Simulation summary

## gas-phase reaction SCl2 → SCl + Cl
PBE0-D3(BJ) results
remark: not checked against measurements
bond dissociation enthalpy (BDE) at 298 K: 255.7 kJ/mol
entropy of reaction at 298 K and 1 bar: 120 J/(mol K)

## the gas-phase reaction Ru(EtCp)Et(CO)2 → RuEt(CO)2 + EtCp
ωB97M-V//PBE0-D3(BJ) in PySCF results
remark: not checked against measurements; unsure, as CCSD(T) disagrees
bond dissociation enthalpy (BDE) at 298 K: 368.6 kJ/mol

## gas-phase reaction ZrCl4(NCMe) → ZrCl4 + MeCN, NCMe: acetonitrile
ωB97M-V//PBE0-D3(BJ) results
remark: not checked against measurements
bond dissociation enthalpy (BDE) at 298 K: 67.4 kJ/mol
G(products) − G(reactants) at 298 K and 1 bar: 28 kJ/mol
G(products) − G(reactants) at 500 K and 1 bar: -2 kJ/mol
G(products) − G(reactants) at 700 K and 1 bar: -30 kJ/mol

## the gas-phase reaction Ti(OMe)4(AsH3) → Ti(OMe)4 + AsH3
ωB97M(2)//PBE0-D3(BJ) results
remark: not checked against measurements; a ligand is only loosely held
bond dissociation enthalpy (BDE) at 298 K: 10.3 kJ/mol